Calculated properties

Ti2Co3Ga [P-3m1], (10-10) surface, 10.6 Å film by r²SCAN (remark: doubtful) → mean distance to the nearest neighbour 2.469 Å, distance between the film's outermost nuclei 9.447 Å, shortest distance between two atoms 2.409 Å
Pb₃SnS₄ [#166], (101̄0) slab, 4.8 Å film by HSE06 → mean distance to the nearest neighbour 2.631 Å, distance between the film's outermost nuclei 3.364 Å, shortest distance between two atoms 2.534 Å
Li₂TlMnBr₆ [#2], (100) slab, 10.4 Å film by r²SCAN → mean distance to the nearest neighbour 2.585 Å, distance between the film's outermost nuclei 10.33 Å, shortest distance between two atoms 2.464 Å
RuAsSe [#14], (001) slab, 11.3 Å film by r²SCAN → mean distance to the nearest neighbour 2.388 Å, distance between the film's outermost nuclei 9.445 Å, shortest distance between two atoms 2.294 Å
ordered Cd₀.₅Hg₀.₅Se [#8], (010) slab, 4.3 Å film by HSE06 → mean distance to the nearest neighbour 2.578 Å, distance between the film's outermost nuclei 2.633 Å, shortest distance between two atoms 2.576 Å
Fe₂MnGeN [#140], (100) slab, 5.1 Å film by PBEsol (remark: not the ground state) → mean distance to the nearest neighbour 1.895 Å, distance between the film's outermost nuclei 4.109 Å, shortest distance between two atoms 1.754 Å
MoCr₈, (101) thin film, about 8 Å thick ({310} on the underlying cubic axes), with Fe for the outermost Cr by PBEsol → mean distance to the nearest neighbour 2.362 Å, height between the outermost atoms 6.877 Å, distance from a replaced site to the nearest atom of the rest of the film 2.261 Å
ordered Ba₀.₂₅Ca₀.₇₅Se [#123], (110) slab, 12.2 Å film by HSE06 → mean distance to the nearest neighbour 2.957 Å, distance between the film's outermost nuclei 9.837 Å, shortest distance between two atoms 2.876 Å